crystal & system & method & remark & result \\
\hline
bare Ir(111) & C atom (bonded to 3 H and N; one of 8 alike) of intact adsorbed Zr(NMe2)4, coverage 0.98 per nm² & RPBE ΔSCF on r2SCAN+rVV10 geometries & not checked against measurements & core-level C 1s binding-energy shift (relative to C bonded to 3 H and N in gaseous Zr(NMe2)4, a mean over 8 such atoms, after adding the adsorbate-free surface's work function) -0.81 eV \\
1T-HfSe₂ monolayer, free-standing, with one top-side Se point vacancy and one Sr atom & relaxed adsorption geometry, approach from above, periodic sheet of 47 atoms & HSE06+rVV10 on r2SCAN+rVV10 geometries & the spin state depends on the k-mesh & highest occupied eigenvalue aligned to the electrostatic vacuum potential on the atom's side -4.18 eV; lowest unoccupied molecular orbital (LUMO) energy with respect to the vacuum on the atom's side of the sheet -3.93 eV \\